We ran DFT-PBE on fluorite-type silicon(IV) oxide (remark: doubtful: it includes the strain energy of another functional's geometry) and found that its energy relative to the P3221 phase is 1276 meV per atom.